Yb₆IrO₁₂ [R3̄], recoil-free γ-ray resonance absorption by iridium-193; r2SCAN meta-GGA; Ir IS vs. Ir metal: 0.72 mm/s